Q: What does SevenNet-0 (machine-learned potential) give for BaCa2Zn11 (space group Immm)?
A: The atomic volume is 19.9 Å3/atom.

Q: What does GGA-PBEsol give for a (100)-oriented In2AlN2As surface (space group Imm2, #44) (7.3 Å thick film)?
A: The surface energy σ is 0.94 J/m^2.

Task: estimate the GLLB-SC result for γ-trisilicon tetranitride.
Answer: hole effective mass (harmonic mean over directions) 0.874 m_0

Task: estimate the r²SCAN result for H_O (6-fold site) in Ba3SrTa2O9 (space group P-3m1, #164) (1 in every 27 substituted).
Answer: unit-cell edge length a 5.983 Å, length of lattice vector c 7.519 Å, average nearest-neighbor distance at the 2-coordinate dopant site 2.192 Å and relative change in volume per atom -0.115 %

Q: What does HSEsol give for an atomically thin sheet of Bi2SSeI2 (space group Pm, #6) (layer count 1) (remark: doubtful)?
A: The electron affinity (EA) is 4.43 eV.

Task: estimate the r2SCAN+rVV10 result for LaYAl2 (space group Fm-3m, #225).
Answer: density of electronic states g(E) within roughly 0.4 eV on either side of the Fermi level 0.382 states/eV per atom

Task: estimate the GGA-PBEsol result for a (100)-oriented Pd8Cu2In surface (space group C2/m, #12) (19.8 Å thick film).
Answer: density of electronic states g(E) within roughly 0.2 eV on either side of the Fermi level 0.941 states/eV per atom

Q: What does EAM (force field) give for CoAg (space group P-3m1, #164)?
A: The lowest zone-center optical phonon frequency (negative if imaginary) is 61.65 cm-1.

Q: What does r²SCAN give for NiCuAl2 (space group Cm, #8)?
A: The density of electronic states g(E) within roughly 0.4 eV on either side of the Fermi level is 0.502 states/eV per atom.

Task: estimate the revPBE0 result for neutral P_i in Na3POS3 (sodium trithiophosphate) (space group Cmc21, #36) (32-site supercell).
Answer: theoretical max. energy gap near EF 2.654 eV, theoretical energy separation between the highest filled and lowest empty states 2.654 eV, net spin magnetic moment per cell 1 μ_B and max. atomic spin moment ms 0.253 μ_B

Task: estimate the r²SCAN result for As_P (site 2 of 2) in LiTiP2O7 (lithium titanium pyrophosphate) (space group P21, #4) (1 in every 8 substituted).
Answer: unit-cell edge length a 5.026 Å, b lattice parameter 8.257 Å, length of lattice vector c 7.037 Å, average nearest-neighbor distance at the 4-coordinate dopant site 1.883 Å and relative change in volume per atom 1.860 %

Task: estimate the r²SCAN result for SrNi3O4 (space group Pm-3n, #223).
Answer: density of electronic states g(E) within roughly 0.4 eV on either side of the Fermi level 0.353 states/eV per atom